DFT results

[TASK] O vacancy near the interface of SiO₂ on Si-strained Si₀.₅Ge₀.₅(001), 2.7 Å into the amorphous SiO2 from interface 1, at a site bonded to 2 Si (remark: one site in one model; one charge is only metastable; the same calculation in HSE06 missed its lab check): Et − Ev (+1/0), Si₀.₅Ge₀.₅ = -3.45 eV